DFT results

## gallium nitride (GaN), cobalt on the gallium site (Co_Ga), net charge +2 e
GGA-PBEsol results
remark: from a small supercell, whose images affect the defect strongly
on-site force constant of Co (softest direction): 22.9 eV/Å²
on-site force constant of Co (intermediate direction): 23.2 eV/Å²
on-site force constant of Co (stiffest direction): 23.2 eV/Å²